DFT results

formula, space group, system, functional, result
paraelectric CsH2PO4, -, -, LDA, theoretical largest E_g near the Fermi energy 5.583 eV; theoretical energy of the lowest unoccupied state relative to the highest occupied state 5.583 eV
GeSiO4, Cmmm, "(010) surface, 15.3 Å film", HSE06@PBE, theoretical minimum vertical band gap 4.208 eV